{"compound": "trigonal Lu₃P₂Se(101̄2) slab", "space_group": "No. 164", "method": "r2SCAN meta-GGA", "workfunction [eV]": 2.95}
{"compound": "rhombohedral Ga₃VO₇", "space_group": "No. 160", "system": "temperature: 300", "method": "Boltzmann equation in the hybrid HSE06", "average κL at 300 K (HSE06, BTE) [W/m·K]": 4.94, "smallest eigenvalue of κ_lat (HSE06, phonon BTE, T = 300 K) [W/m·K]": 4.61, "κL anisotropy (max/min) at 300 K from the HSE06 phonon BTE": 1.11, "average phonon linewidth as a percentage of frequency at 300 K from a BTE calculation at the HSE06 level [%]": 3.10, "relative weight of the Wigner coherence term in κ_lat at 300 K (BTE with the HSE06 hybrid functional) [%]": 9.00}
{"compound": "trigonal Bi₄MgTe₇", "space_group": "No. 164", "method": "HSEsol", "ΔHf [eV per atom]": -0.37}
{"compound": "tetragonal Cs₄PaO₅(110) slab", "space_group": "No. 79", "method": "r2SCAN meta-GGA", "ionization potential (IP) [eV]": 2.82}